{"formula": "one Fe adatom on free-standing monolayer h-BN with a four-atom hole (one N and its three neighbours) whose 6 rim atoms each carry one H", "case": "at the top of the penetration barrier", "xc": "r2SCAN+rVV10", "nearest-neighbor Fe–H distance [angstrom]": 2.09}